DFT results

According to GGA-PBEsol, InSb$_2$Te [P$\bar{1}$] (ε$_{biax}$ = -1.5% in the (010) plane) has a ΔE vs. the undeformed cell of 3.812 meV/atom and a direction-averaged in-plane stress σ$_{ip}$ (positive for tension) of -1.344 GPa.